DFT results

Na4Sc3VO8 (R-3m)
functional: r2SCAN+U
mean electron mass: 6.10 m_e

InBiO4 (Cmmm)
functional: DFT-r2SCAN
electrons per atom (filled shells, In 5p): 0.7
band centre from the Fermi level (filled shells, In 5p): -2.97 eV
electrons per atom (filled shells, O 2p): 4.9
band centre from the Fermi level (filled shells, O 2p): -2.04 eV

Ga2CuCl8 (P21/c)
functional: DFT-HSE06
theoretical least direct gap: 3.04 eV

SrTcBr6 (C2/m)
functional: r2SCAN+rVV10
field gradient Vzz (Sr): -5.42 ×10²¹ V/m²
field gradient's asymmetry (Sr): 0.31
quadrupole coupling size (Sr): 39.9 MHz
highest NQR line (Sr): 6.60 MHz
field gradient Vzz (Tc): -0.73 ×10²¹ V/m²
field gradient's asymmetry (Tc): 0.92